Calculated properties

Ir self-diffusion along the Σ5 (001) twist grain boundary in fcc Ir; DFT-PBEsol (remark: the same calculation in r2SCAN missed its lab check; may depend on the cell's width); iridium self-interstitial migration barrier, [310] direction: 0.90 eV; iridium self-interstitial migration barrier, [-130] direction: 0.90 eV